TM gives BaAg2SnS2Se2 (space group C2) (-1% biaxial strain in the (001) plane) an E_strain of 0.831 meV/atom and a direction-averaged in-plane stress σip (positive for tension) of -0.515 GPa.